When trigonal HgMnGaF$_6$ in #150 is calculated with PBE+U, the highest spin magnetic moment among all atomic sites is 4.690 μ_B.